Within r2SCAN, the Al_Si–H complex near the interface between SiO2 and the polar faces of 4H-SiC (d = 3.2 Å into 4H-SiC, interface 1: SiO2/Si-face 4H-SiC(0001)) (remark: one site in one model; shallow levels aren't counted) is found to have a stable charge state across the 4H-SiC band gap of 0.00 e.